First-principles data

Within binary-encounter-Bethe (BEB) theory on Hartree-Fock orbitals with an ωB97M-V threshold, gaseous ScCl3(C2H4) (name: trichloro(ethylene)scandium) (remark: not checked against measurements; Hartree-Fock's electronic state may differ from DFT's) is found to have a Maxwell-averaged electron ionisation rate coefficient ⟨σv⟩ at Te = 2 eV of 2.5e-16 m³/s, a Maxwell-averaged electron ionisation rate coefficient ⟨σv⟩ at Te = 3 eV of 2.7e-15 m³/s, a Maxwell-averaged electron ionisation rate coefficient ⟨σv⟩ at Te = 5 eV of 2e-14 m³/s and a Maxwell-averaged electron ionisation rate coefficient ⟨σv⟩ at Te = 10 eV of 1.1e-13 m³/s.

Within binary-encounter-Bethe (BEB) theory on Hartree-Fock orbitals with an ωB97M-V threshold, gaseous LaBr3 (name: lanthanum tribromide) (remark: not checked against measurements; Hartree-Fock's electronic state may differ from DFT's) is found to have a Maxwell-averaged electron ionisation rate coefficient ⟨σv⟩ at Te = 2 eV of 6.2e-16 m³/s, a Maxwell-averaged electron ionisation rate coefficient ⟨σv⟩ at Te = 3 eV of 5.1e-15 m³/s, a Maxwell-averaged electron ionisation rate coefficient ⟨σv⟩ at Te = 5 eV of 3.1e-14 m³/s and a Maxwell-averaged electron ionisation rate coefficient ⟨σv⟩ at Te = 10 eV of 1.4e-13 m³/s.

Within binary-encounter-Bethe (BEB) theory on Hartree-Fock orbitals with an ωB97M-V threshold, gaseous MgCl(OH) (name: chloro(hydroxo)magnesium) (remark: not checked against measurements) is found to have a Maxwell-averaged electron ionisation rate coefficient ⟨σv⟩ at Te = 2 eV of 1.8e-16 m³/s, a Maxwell-averaged electron ionisation rate coefficient ⟨σv⟩ at Te = 3 eV of 1.7e-15 m³/s, a Maxwell-averaged electron ionisation rate coefficient ⟨σv⟩ at Te = 5 eV of 1.1e-14 m³/s and a Maxwell-averaged electron ionisation rate coefficient ⟨σv⟩ at Te = 10 eV of 5.7e-14 m³/s.

Within binary-encounter-Bethe (BEB) theory on Hartree-Fock orbitals with an ωB97M-V threshold, gaseous Ga(SMe)3 (name: tris(methanethiolato)gallium) (remark: not checked against measurements) is found to have a Maxwell-averaged electron ionisation rate coefficient ⟨σv⟩ at Te = 2 eV of 9.3e-16 m³/s, a Maxwell-averaged electron ionisation rate coefficient ⟨σv⟩ at Te = 3 eV of 6.5e-15 m³/s, a Maxwell-averaged electron ionisation rate coefficient ⟨σv⟩ at Te = 5 eV of 3.7e-14 m³/s and a Maxwell-averaged electron ionisation rate coefficient ⟨σv⟩ at Te = 10 eV of 1.7e-13 m³/s.

Within binary-encounter-Bethe (BEB) theory on Hartree-Fock orbitals with an ωB97M-V threshold, gaseous LuMe (name: methyllutetium) (remark: not checked against measurements; Hartree-Fock's electronic state may differ from DFT's) is found to have a Maxwell-averaged electron ionisation rate coefficient ⟨σv⟩ at Te = 2 eV of 1.7e-15 m³/s, a Maxwell-averaged electron ionisation rate coefficient ⟨σv⟩ at Te = 3 eV of 7.3e-15 m³/s, a Maxwell-averaged electron ionisation rate coefficient ⟨σv⟩ at Te = 5 eV of 2.7e-14 m³/s and a Maxwell-averaged electron ionisation rate coefficient ⟨σv⟩ at Te = 10 eV of 9e-14 m³/s.

Within binary-encounter-Bethe (BEB) theory on Hartree-Fock orbitals with an ωB97M-V threshold, gaseous ScBr3 (name: scandium tribromide) (remark: not checked against measurements; Hartree-Fock's electronic state may differ from DFT's) is found to have a Maxwell-averaged electron ionisation rate coefficient ⟨σv⟩ at Te = 2 eV of 3.6e-16 m³/s, a Maxwell-averaged electron ionisation rate coefficient ⟨σv⟩ at Te = 3 eV of 3.4e-15 m³/s, a Maxwell-averaged electron ionisation rate coefficient ⟨σv⟩ at Te = 5 eV of 2.3e-14 m³/s and a Maxwell-averaged electron ionisation rate coefficient ⟨σv⟩ at Te = 10 eV of 1.2e-13 m³/s.

Within binary-encounter-Bethe (BEB) theory on Hartree-Fock orbitals with an ωB97M-V threshold, gaseous PbBr (name: lead monobromide) (remark: not checked against measurements; too low, as an outer core shell is left out) is found to have a Maxwell-averaged electron ionisation rate coefficient ⟨σv⟩ at Te = 2 eV of 9e-16 m³/s, a Maxwell-averaged electron ionisation rate coefficient ⟨σv⟩ at Te = 3 eV of 5e-15 m³/s, a Maxwell-averaged electron ionisation rate coefficient ⟨σv⟩ at Te = 5 eV of 2.3e-14 m³/s and a Maxwell-averaged electron ionisation rate coefficient ⟨σv⟩ at Te = 10 eV of 9e-14 m³/s.

gaseous ReO3(OMe) (name: methoxotrioxorhenium) was studied in binary-encounter-Bethe (BEB) theory on Hartree-Fock orbitals with an ωB97M-V threshold (remark: not checked against measurements; Hartree-Fock's electronic state may differ from DFT's), where its Maxwell-averaged electron ionisation rate coefficient ⟨σv⟩ at Te = 2 eV equals 6e-17 m³/s, its Maxwell-averaged electron ionisation rate coefficient ⟨σv⟩ at Te = 3 eV equals 7.8e-16 m³/s, its Maxwell-averaged electron ionisation rate coefficient ⟨σv⟩ at Te = 5 eV equals 7.5e-15 m³/s and its Maxwell-averaged electron ionisation rate coefficient ⟨σv⟩ at Te = 10 eV equals 5.3e-14 m³/s.